1. alpha-NaVO3 (C2/c): r2SCAN+U modulus of elasticity in shear 20.5 GPa, Young's modulus 51.9 GPa
2. NaSrPaZrO6 (Pc): DFT (r2SCAN) modulus of elasticity in shear 67 GPa, Young's modulus 169 GPa
3. LuHf2Pt3SnGeBi (C2221): DFT (r2SCAN) modulus of elasticity in shear 61 GPa, Young's modulus 158 GPa
4. NaTh2S3 (R-3m): DFT (r2SCAN) modulus of elasticity in shear 39 GPa, Young's modulus 97 GPa
5. BaSi2O5 (barium disilicate) (C2/c): DFT (r2SCAN) modulus of elasticity in shear 35 GPa, Young's modulus 86 GPa
6. ordered Sr0.5Ca0.5S (R-3m): DFT (r2SCAN) modulus of elasticity in shear 38 GPa, Young's modulus 94 GPa
7. VNiPt (Imm2): DFT (r2SCAN) modulus of elasticity in shear 104 GPa, Young's modulus 276 GPa
8. Li4Pt7As6 (Im-3m): DFT (r2SCAN) modulus of elasticity in shear 47 GPa, Young's modulus 126 GPa
9. TlAgCd2Se4 (I-4): DFT (r2SCAN) modulus of elasticity in shear 13 GPa, Young's modulus 37 GPa
10. LaMgSn (Pnma): DFT (r2SCAN) modulus of elasticity in shear 34 GPa, Young's modulus 84 GPa
11. TiSi2O6 (P43212): DFT (r2SCAN) modulus of elasticity in shear 24 GPa, Young's modulus 33 GPa
12. AuSc23Se24S24 (P1): DFT (r2SCAN) modulus of elasticity in shear 29 GPa, Young's modulus 73 GPa
13. BiRe2O6 (C2/c): r2SCAN+rVV10 modulus of elasticity in shear 96 GPa, Young's modulus 242 GPa
14. LiAgO (I4/mmm): DFT (r2SCAN) modulus of elasticity in shear 25 GPa, Young's modulus 69 GPa
15. Ta2NbW5Os (C2/m): DFT (r2SCAN) modulus of elasticity in shear 127 GPa, Young's modulus 331 GPa
16. ordered Mg0.2Zn0.8O (I-4): DFT (r2SCAN) modulus of elasticity in shear 43 GPa, Young's modulus 117 GPa